Calculated properties

1. a-TiO$_2$ (4.1 OH/nm²), reaction [C2H3O2]* + Ru(tmm)(CO)3 → [C2H3O2]Ru(tmm)(CO)2* + CO (Ru(tmm)(CO)3 = tricarbonyl(trimethylenemethane)ruthenium) at a full inhibitor layer of acetic acid (bound by AcOH + OH* → C2H3O2* + H2O; 4.1 per nm²), in-plane cell area 1.46 nm²: r2SCAN+rVV10 (remark: an unconfirmed saddle; one patch of a glass that a learned potential made) reacting Ru-O distance at the transition state 2.67 Å, reacting Ru-C distance at the transition state 2.71 Å
2. isolated neutral Be–Sb atom pair, lowest state found, E(AB) − E(A) − E(B): scalar-relativistic CCSD(T) (remark: not checked against measurements) interaction energy (0.125 Å apart) 9321.3 eV, interaction energy (0.15 Å apart) 6804.7 eV, interaction energy (0.2 Å apart) 4034.9 eV, interaction energy (0.25 Å apart) 2555.9 eV, interaction energy (0.3 Å apart) 1686.9 eV, interaction energy (0.35 Å apart) 1161.1 eV
3. amorphous InGaZnO4 (cooled at 3 K/ps), O atom (neighbours Ga at 1.90 Å (which has 4 O), Ga at 2.06 Å (5 O), In at 2.17 Å (5 O), In at 2.27 Å (5 O); 3.26 Å from the defect) at an O vacancy (charge +2; the missing O was bonded to 1 In, 1 Ga and 2 Zn; nearest metals Zn at 2.1 Å, Zn at 2.2 Å, Ga at 2.2 Å, In at 2.3 Å and Ga at 2.9 Å): r²SCAN (remark: not checked against measurements; a learned potential made the glass; without the cell's charged background, about 0.2 eV higher per unit of positive charge; with the core hole its sign may differ) initial-state O 1s binding-energy shift (relative to its element's mean in the defect-free film) 0.55 eV, initial-state O 1s binding-energy shift (relative to the same atom without the defect) 0.69 eV
4. α-Al2O3 [R-3c], Ca on Al's site, charge -1: r²SCAN (remark: such values missed their lab check, which had only other elements) initial-state Al 2p binding-energy shift from the perfect crystal (one atom 2.9 Å from the defect's centre, the lower in value of 2 sorts there) -0.59 eV, initial-state Al 2p binding-energy shift from the perfect crystal (mean over 3 atoms 2.9 Å from the defect's centre, the higher in value of 2 sorts there) -0.48 eV, initial-state Al 2p binding-energy shift from the perfect crystal (one atom 3.1 Å from the defect's centre) -0.47 eV, initial-state Al 2p binding-energy shift from the perfect crystal (mean over 2 atoms 3.2 Å from the defect's centre) -0.47 eV
5. amorphous oxide of Ga and Zn in the atomic ratio 1:1, O atom (bonded to 2 Ga and 1 Zn; 3.26 Å from the defect) at an O vacancy (charge 0; the missing O was bonded to 3 Ga; nearest metals Ga at 1.5 Å, Ga at 1.7 Å, Ga at 2.7 Å, Zn at 3.1 Å and Zn at 3.2 Å): r²SCAN (remark: not checked against measurements; a learned potential made the glass; with the core hole its sign may differ) initial-state O 1s binding-energy shift (relative to its element's mean in the defect-free film) -0.14 eV, initial-state O 1s binding-energy shift (relative to the same atom without the defect) -0.46 eV
6. gas-phase reaction Sn(Me-amd)2 + H2O → Sn(OH)(Me-amd) + HMe-amd, Me-amd: N,N'-dimethylacetamidinato: transition-state theory on PBE0-D3(BJ) (remark: not checked against measurements; the saddle lies below the separated products; the reactants first form a complex; the barrier from the reactants' complex may be much higher) log10 of the rate per molecule in s⁻¹ under 100 Pa of the co-reactant (200 °C) 4.0, log10 of the rate per molecule in s⁻¹ under 100 Pa of the co-reactant (300 °C) 3.6, log10 of the rate per molecule in s⁻¹ under 100 Pa of the co-reactant (400 °C) 3.3
7. the reaction MoO2Cl2* + SiCl3* → MoO2Cl* + SiCl4* on Si-terminated tetragonal MoSi2(112): harmonic transition-state theory on r2SCAN+rVV10//rev-vdW-DF2 (remark: the same calculation in rev-vdW-DF2 missed its lab check on barriers; further bonds break past the saddle) log10 of the forward rate constant in s⁻¹ (200 °C, per site at unit coverages) -3.9, log10 of the forward rate constant in s⁻¹ (300 °C, per site at unit coverages) -1.1, log10 of the forward rate constant in s⁻¹ (400 °C, per site at unit coverages) 0.9
8. one Y atom on a free-standing trigonal-prismatic (1H) WS$_2$ monolayer lacking one S atom in the upper face and the S atom directly beneath it, as-landed position, N$_{sheet}$ = 79 with PBC: r2SCAN+rVV10 highest filled level relative to the vacuum (on the atom's side) -4.66 eV, lowest empty level relative to the vacuum (on the atom's side) -4.00 eV
9. SiCl$_3$(SH)⁺ → SH⁺ + SiCl$_3$ (gas phase): ωB97M-V//ωB97X-D3(BJ) (remark: not checked against measurements) dissociation energy at 0 K 4.25 eV
10. HF/chlorinated m-HfO$_2$(-111) with 2.3 terminal + 6.9 bridging Cl nm⁻², coverage 0.76 per nm², reacted: split into F (on Hf) and H (on Cl), 1 F-H bond opened: ωB97M-V//r2SCAN+rVV10 (remark: not checked against measurements; other products may be lower) reactive adsorption energy from the gas (negative if exothermic) -0.75 eV
11. free-standing (101)-cut membrane of rutile-structured SnO$_2$ (P42/mnm) comprising 6 cationic layers, after adsorption of 3 HF per 27 Å² on each of the two surfaces: r2SCAN on r2SCAN+rVV10 geometries (remark: not checked against measurements) surface energy (mean of both faces, relative to the crystal and free HF at 0 K) -1.0 J/m2, energy relative to the bulk rutile (P42/mnm) phase and free HF at 0 K -290.2 meV per cation, energy change from the bare film (per HF taken up, negative if favorable) -1.555 eV
12. oxygen vacancy (V_O) close to the interface between amorphous Al$_2$O$_3$ and amorphous InGaZn$_4$O$_7$, 1.4 Å into the amorphous InGaZn4O7 from interface 2, total charge +2, reaction: H in the O vacancy + H on a nearby anion → the vacancy + H2: r2SCAN + transition-state theory with a kT/h prefactor (remark: one path at one site in one model; not checked against measurements) log10 of the zero-point-corrected forward rate per second (at 125 °C) 3.7, log10 of the zero-point-corrected forward rate per second (at 400 °C) 7.7, log10 of the zero-point-corrected reverse rate per second (at 125 °C) 9.1, log10 of the zero-point-corrected reverse rate per second (at 400 °C) 10.9
13. amorphous oxide of Ga and Zn in the atomic ratio 5:1, O atom (bonded to 3 Ga; 3.02 Å from the defect) at interstitial H (charge -1; as H on metal; nearest metals Zn at 1.7 Å, Ga at 1.7 Å, Zn at 3.1 Å, Ga at 3.2 Å and Zn at 3.2 Å): HSE06 on r2SCAN geometries (remark: such values missed their lab check; a learned potential made the glass; usually not the lowest form at this charge; includes a lasting rearrangement of the glass) quadrupole coupling C_Q of ¹⁷O 6.52 MHz
14. a-SiO$_2$ with 4.1 OH/nm², etch step (*O)3Si(OH) + HF(g) → (*O)3SiF + H2O(g) (HF replacing OH), initial Si site coordination: 4 O at 1.60/1.63/1.64/1.64 Å, A$_{cell}$ = 1.45 nm²: r2SCAN+rVV10 (remark: this method missed its lab check on barriers; one patch of a glass that a learned potential made; one site of one small amorphous model; the surface is metastable, as it has a lower form) activation barrier (from the adsorbed state) 1.21 eV, transition-state energy (relative to the separated reactants) 0.65 eV, reverse barrier (from the adsorbed products) 1.28 eV
15. AuAl$_2$ [Fm-3m, cubic], shear displacement by [100] across the (001) plane, slip between atomic layers separated by 1.50 Å: r²SCAN (remark: not checked against measurements) unstable stacking fault energy (relaxed only along the normal) 1444 mJ/m², fraction of the slip at the energy's maximum (relaxed only along the normal) 0.29, greatest restoring stress (relaxed only along the normal) 13.25 GPa
16. β-Si$_3$N$_4$ (0001) facet functionalized with OH at 6.0/nm² and NH at 6.0/nm², surface O atom (bonded to Si, and to Si of the adsorbate; accepting an H bond from N; level with the adsorbate-free surface's top heavy atom) beside the adsorbed product of the step O-H* + SiMe3(NMe2) → O-SiMe3* + HNMe2, adsorbed at an areal density of 0.67/nm²: r2SCAN+rVV10 (remark: the surface is metastable, as it has a lower form; the product may have lower forms) bond length O-Si 1.62 Å, bond length O-Si (to the adsorbate) 1.67 Å, hydrogen-bond length from H to its acceptor (accepted from N) 2.18 Å